Computed values

monoclinic Tl3CeU2Te6 (C2/m, No. 12) by r2SCAN+rVV10 => mean Bader charge (Tl) 0.49 e, mean Bader charge (Ce) 1.66 e, mean Bader charge (U) 1.69 e, mean Bader charge (Te) -1.08 e
SrCa4Pd (Immm) by r2SCAN => mean Bader charge (Sr) 0.70 e, mean Bader charge (Ca) 0.62 e, mean Bader charge (Pd) -3.18 e